Computed values

Mg2CdZnTe4 (P3m1) by PW91 (remark: doubtful: it includes the strain energy of another functional's geometry) -> E_f -0.67 eV atom⁻¹